The (Se_Si–Se_Si) defect complex in diamond cubic silicon in Fd-3m (charge +1, spin 1/2, about D3d symmetry, nucleus: Si with 4 Si at 2.35 to 2.36 Å, 4.45 Å from the atom with the most spin, mean of 6 alike) was studied in r²SCAN on HSE06 geometries (remark: probably depends on the cell's size; sensitive to the k-mesh; rough, as it's sensitive to the k-mesh; the isotropic part lacks core polarization), where its isotropic ²⁹Si hyperfine parameter A_iso equals -9.06 MHz and its b(²⁹Si) (A∥ = a + 2b) equals 0.06 MHz.
Al on Si's site next to O on N's site in Si2N2O in Cmc21 (charge -1, spin 1/2, about C1 symmetry, nucleus: Si with 1 O at 1.62 Å and 2 N at 1.74 to 1.75 Å, with the most spin) was studied in hybrid DFT (HSE06) (remark: this charge is never the stable one; the isotropic part lacks core polarization), where its isotropic ²⁹Si hyperfine parameter A_iso equals -917 MHz and its b(²⁹Si) (A∥ = a + 2b) equals -59.6 MHz.
Within DD-PBE0 on HSE06 geometries, Zn_Si in 3C-silicon carbide in F-43m (3C polytype, charge -1, spin 1/2, about C3v symmetry, nucleus: Si with 4 C at 1.88 to 1.89 Å, 3.43 Å from the atom with the most spin, mean of 3 alike) (remark: the isotropic part lacks core polarization) is found to have an isotropic ²⁹Si hyperfine parameter A_iso of 3.15 MHz and a b(²⁹Si) (A∥ = a + 2b) of -0.27 MHz.
Within DD-PBE0 on HSE06 geometries, the (Si_Hf–Si_Hf) defect complex in zircon-type hafnium silicate (charge +3, spin 3/2, about C1 symmetry, nucleus: Si with 4 O at 1.60 to 1.70 Å, 1.7 Å from the atom with the most spin) (remark: the isotropic part lacks core polarization) is found to have an isotropic ²⁹Si hyperfine parameter A_iso of 10.9 MHz and a b(²⁹Si) (A∥ = a + 2b) of -0.38 MHz.
Rh_i in β-silicon nitride (charge +1, spin 1, about S6 symmetry, nucleus: Si with 4 N at 1.72 to 1.76 Å, 3.47 Å from the atom with the most spin, mean of 6 alike) was studied in hybrid DFT (HSE06) (remark: the isotropic part lacks core polarization), where its isotropic ²⁹Si hyperfine parameter A_iso equals 1.63 MHz and its b(²⁹Si) (A∥ = a + 2b) equals -0.31 MHz.
Within r²SCAN on HSE06 geometries, the (F_i–B_Si) defect complex in zincblende SiGe in F-43m (an ordered alloy, charge -1, spin 1/2, about C3v symmetry, nucleus: Si with 4 Ge at 2.40 to 2.41 Å, 5.97 Å from the atom with the most spin, mean of 6 alike) (remark: this charge is never the stable one; probably depends on the cell's size; the isotropic part lacks core polarization) is found to have an isotropic ²⁹Si hyperfine parameter A_iso of -12.1 MHz and a b(²⁹Si) (A∥ = a + 2b) of -0.61 MHz.
The (V_O–F_O) defect complex in zircon-type ZrSiO4 (charge -2, spin 1/2, about Cs symmetry, nucleus: Si with 2 O at 1.73 Å and 1 Zr at 2.52 Å, 2.52 Å from the atom with the most spin) was studied in hybrid DFT (HSE06) (remark: the isotropic part lacks core polarization), where its isotropic ²⁹Si hyperfine parameter A_iso equals 82.5 MHz and its b(²⁹Si) (A∥ = a + 2b) equals -13.7 MHz.